DFT results

an O vacancy near the interface of SiO2 on Si(001), 0.0 Å into the Si from interface 1, total charge 0, reaction: Si-Si + NH3 → Si-NH2 + H-Si by r²SCAN + harmonic transition-state theory (remark: one path at one site in one model; the bonds that change differ from those named; may include a change elsewhere in the stack; more than one step, with one saddle converged; only H's modes are counted, with one too many at the saddle; no tunnelling; not checked against measurements) => kinetic isotope effect on the forward rate, hydrogen over deuterium (at 125 °C) 3.2, kinetic isotope effect on the forward rate, hydrogen over deuterium (at 400 °C) 1.8, kinetic isotope effect on the reverse rate, hydrogen over deuterium (at 125 °C) 1.1, kinetic isotope effect on the reverse rate, hydrogen over deuterium (at 400 °C) 1.0